Computed values

- monoclinic Ir3SeSTe4 (space group Cm): r2SCAN meta-GGA near-Fermi-level density of states (DOS, window half-width ≈ 0.4 eV) 0.193 states/eV per atom, enthalpy of mixing ΔH$_{mix}$ from the C2/m end members Ir$_3$Se$_2$Te$_4$ and Ir$_3$S$_2$Te$_4$ 0.803 meV per atom